Simulation summary

Compound & Symmetry & System & experiment & Functional & Calculated energy gap [eV] \\
\hline
rhombohedral In$_3$Se$_2$(10$\bar{1}$1) surface & R$\bar{3}$m, No. 166 & 10.5 Å film & - & DFT-HSE06 & 0.0 \\
orthorhombic CoPS (cobalt phosphosulfide) & Pmn2$_1$, No. 31 & (010) slab, 8.7 Å film & bulk CoPS (pyrite-type derivative, tetragonal): band gap 0.4 eV (298 K) & HISS & 0.0 \\
tetragonal Zr$_2$Pd$_2$AlSb(110) surface & I$\bar{4}$2d, No. 122 & 8.8 Å film & - & DFT-r2SCAN & 0.0 \\
trigonal CoAl$_5$ & P$\bar{3}$m1, No. 164 & - & - & DFT-HSE06 & 0.0 \\
orthorhombic Pd$_2$SnP(010) surface & Pnma, No. 62 & 9.2 Å film & - & DFT-HSE06 & 0.0 \\
monoclinic ZrMo$_2$Se$_4$Te$_2$ & Cm, No. 8 & two-dimensional crystal, 2 layers & - & HSE06+D3(BJ) & 0.0 \\
rhombohedral Rb$_2$K$_2$BeAs$_2$ & R$\bar{3}$m, No. 166 & - & - & r²SCAN+D4+SOC & 1.1 \\
hexagonal Y$_6$MnAs$_2$(10$\bar{1}$0) surface & P$\bar{6}$2m, No. 189 & 6.7 Å film & - & DFT-HSE06 & 0.0 \\
rhombohedral CoPt$_3$Se$_8$ & R$\bar{3}$m, No. 166 & two-dimensional crystal, 2 layers & - & r²SCAN+rVV10 & 0.0 \\
Nb$_4$SiBi$_2$ & - & film with its surfaces parallel to the (100) planes, about 10 Å thick (on the ordered crystal's own axes) & - & DFT-HSE06 & 0.0 \\
OsAl & Pm-3m & (110) surface, 12.7 Å film & bulk OsAl (Pm-3m): band gap 0 eV (a metal, no gap) & DFT-PBEsol & 0.0 \\
B3PN2 & Cmcm & - & - & r²SCANh & 1.6 \\